With DFT-HSE06, we obtain for an Al atom (bonded to 4 N at 1.89 to 1.91 Å; 5.8 Å into the Al0.25Ga0.75N from the interface at the metal face (0001) of Al0.25Ga0.75N) in a stack of Si$_3$N$_4$/Al$_{0.25}$Ga$_{0.75}$N stack with interfaces on the polar Al$_{0.25}$Ga$_{0.75}$N faces (remark: one small model of the interface) an Al IAO charge (ground state) of 1.08 e. With DFT-HSE06, we obtain for an Al atom (bonded to 4 O at 1.71 to 1.72 Å; 2.2 Å from the defect's centre; 1.5 Å into the amorphous Al2O3 from the interface) at an O vacancy (charge +2; 1.9 Å into the amorphous Al2O3 from the interface) in a stack of bilayer of a-HfO$_2$ on top of a-Al$_2$O$_3$ (remark: one small model of the interface; includes a wider rearrangement of the stack) an Al IAO charge (ground state) of 1.31 e. Calculations on an Al atom (bonded to 3 O at 1.80 to 1.88 Å and 1 C at 1.99 Å; 3.1 Å from the defect's centre; 0.9 Å into the amorphous Al2O3 from the interface at the C face (000-1) of 4H-SiC) at a C dangling bond (backed by three Si) (charge 0; spin moment 1 μB; 1.1 Å into the 4H-SiC from the interface at the C face (000-1) of 4H-SiC) in a stack of Al$_2$O$_3$/4H-SiC(0001) with DFT-HSE06 (remark: one small model of the interface) yield an Al IAO charge (ground state) of 1.19 e. Calculations on an Al atom (bonded to 5 O at 1.83 to 1.95 Å; 4.4 Å from the defect's centre; 1.0 Å into the amorphous Al2O3 from the interface) at interstitial H (charge +1; 2.2 Å into the amorphous Al2O3 from the interface) in a stack of amorphous ZrO2 on amorphous Al2O3 with DFT-HSE06 (remark: one small model of the interface; includes a wider rearrangement of the stack) yield an Al IAO charge (ground state) of 1.27 e. With DFT-HSE06, we obtain for an Al atom (bonded to 4 O at 1.86 to 2.05 Å; 1.7 Å from the defect's centre; 4.1 Å into the amorphous Al2O3 from the interface at the Ga face (0001) of GaN) at an O vacancy (charge 0; 3.6 Å into the amorphous Al2O3 from the interface at the Ga face (0001) of GaN) in a stack of Al$_2$O$_3$-on-GaN heterostructure with (0001) substrate orientation (remark: one small model of the interface; the glass has partly ordered) an Al IAO charge (ground state) of 0.86 e. Calculations on an Al atom (bonded to 4 O at 1.69 to 1.78 Å; 6.1 Å into the amorphous Al2O3 from the interface) in a stack of 1L WSe$_2$ covered by amorphous Al$_2$O$_3$ with HSE06 on HSE06+D3(BJ) geometries (remark: one small model of the interface) yield an Al IAO charge (ground state) of 1.37 e. With DFT-HSE06, we obtain for an Al atom (bonded to 4 O at 1.81 to 1.95 Å and 1 N at 1.95 Å; 1.0 Å into the amorphous Al2O3 from the interface at the N face (000-1) of Al0.25Ga0.75N) in a stack of Al2O3 on Al0.25Ga0.75N(0001) (remark: one small model of the interface; the glass has partly ordered) an Al IAO charge (ground state) of 1.26 e. Calculations on an Al atom (bonded to 5 O at 1.75 to 1.96 Å; 5.5 Å into the amorphous Al2O3 from the interface) in a stack of Al2O3 on Ga-terminated GaAs(001) with DFT-HSE06 (remark: one small model of the interface) yield an Al IAO charge (ground state) of 1.27 e. Calculations on an Al atom (bonded to 5 O at 1.75 to 2.18 Å; 0.1 Å into the amorphous InGaZnO4 from the interface) in a stack of bilayer of a-Al$_2$O$_3$ on top of a-InGaZnO$_4$ with DFT-HSE06 (remark: one small model of the interface) yield an Al IAO charge (ground state) of 1.29 e. Calculations on an Al atom (bonded to 5 O at 1.85 to 1.92 Å; 0.8 Å into the amorphous Al2O3 from the interface) in a stack of Al$_2$O$_3$ (amorphous) on (11$\bar{2}$0) ZnO with DFT-HSE06 (remark: one small model of the interface) yield an Al IAO charge (ground state) of 1.23 e. Calculations on an Al atom (bonded to 4 O at 1.70 to 1.80 Å; 1.8 Å from the defect's centre; 3.3 Å into the amorphous Al2O3 from the interface) at an O vacancy (charge +2; 5.1 Å into the amorphous Al2O3 from the interface) in a stack of bilayer of a-Al$_2$O$_3$ on top of a-InGaZn$_4$O$_7$ with DFT-HSE06 (remark: one small model of the interface; includes a wider rearrangement of the stack) yield an Al IAO charge (ground state) of 1.38 e.